## Y2Cr2C3 (C2/m), (010) surface, 5.0 Å film
PBEsol+DMFT results
largest lasting moment of a d shell in the paramagnet: 0.437 μB
largest instantaneous moment of a d shell: 1.871 μB
mass enhancement of the quasiparticles: 1.244

## Heusler TiCo$_{2}$Al, (110)-oriented surface, d$_{slab}$ = 4.1 Å
PBEsol+DMFT results
largest lasting moment of a d shell in the paramagnet: 0.155 μB
largest instantaneous moment of a d shell: 1.605 μB
mass enhancement of the quasiparticles: 1.316